Calculated properties

| formula | symmetry | theory | shear modulus (Hill average) [GPa] | Young's modulus (Hill average) [GPa] | elastic constant C11 [GPa] | elastic constant C12 [GPa] | elastic constant C13 [GPa] | elastic constant C33 [GPa] |
|---|---|---|---|---|---|---|---|---|
| NiAs-type PtBi | P63/mmc | PET-OMAD-S (machine-learned potential) | 31.18 | 85.48 | 144.1 | 95.02 | 80.46 | 197.1 |